At the GGA-PBEsol level, V<sub>N</sub><sup>0</sup> (site 1 of 8) in ordered Sn<sub>0.5</sub>GeSi<sub>1.5</sub>N<sub>4</sub> (space group Pm, #6) (28-atom cell) shows a theoretical largest eigenvalue gap in the neighborhood of the Fermi level of 0.996 eV and a theoretical highest occupied to lowest unoccupied eigenvalue gap of 0.000 eV.